Calculations on orthorhombic AlB3N4 in Pmm2, #25 (at p = 1 GPa) with rev-vdW-DF2 yield a calculated VBM–CBM gap of 2.95 eV.